| Formula | System | Functional | Shortest Si-Cl distance [Å] | Si-P distance [Å] |
|---|---|---|---|---|
| gaseous SiCl2(PMe3)⁻ | doublet, in loosely held pieces, anion of: dichloro(trimethylphosphine)silicon | ωB97X-D3(BJ) | 2.209 | 4.913 |